Calculated properties

- (110)-oriented α-PdCl2, top Pd atom (originally bonded to 4 Cl) carrying 1 CH3CN, cell area 1.55 nm²: r2SCAN+rVV10 (remark: a state may be metastable) Bader charge of the Pd atom 0.80 e, total Bader charge on the ligands 0.12 e, outward displacement of the Pd atom 1.10 angstrom, shortest bond distance from the Pd atom to the surface 2.30 angstrom, CN of Pd to the surface (remaining bonds, excluding ligands) 3
- C-type lanthanum oxide, substitutional Pd impurity at the La site, Wyckoff 8a site, 6-fold coordinated by O, mean neighbour distance 2.45 Å: DFT (r2SCAN) Q_Bader(Pd), q = +2 1.55 e, Q_Bader(Pd), q = +1 1.42 e, Q_Bader(Pd), q = 0 1.18 e, Q_Bader(Pd), q = -2 0.41 e, Q_Bader(Pd), q = -3 -0.07 e